DFT results

compound & system & functional & remark & result \\
\hline
corundum (alumina) & Cl–F defect pair (Cl_O–F_O), charge -2, atom: F with 3 Al at 1.78 to 2.25 Å and 2 O at 2.09 to 2.17 Å, part of the defect & HSE06 ΔSCF on r²SCAN geometries & such values missed their lab check, which had only other elements & core-level F 1s binding-energy shift (relative to F on O's site at charge +1) -4.09 eV \\
Ge(100)-(2×1), with one SH and one H on each dimer, and every SH on the same side of the row & F atom (in F5W; bonded to W; F-W 1.89 Å) of the adsorbed product of the step S-H* + WF6 → S-WF5* + HF, coverage 0.78 per nm² & r²SCAN ΔSCF on r²SCAN+rVV10 geometries & not checked against measurements; the product may have lower forms; less sure, as electrons probably drifted into a level that the hole pulls down & core-level F 1s binding-energy shift (relative to F bonded to W in gaseous WF6) -4.01 eV; final-state (screening) part of the F 1s shift (relative to F bonded to W in gaseous WF6) -2.41 eV \\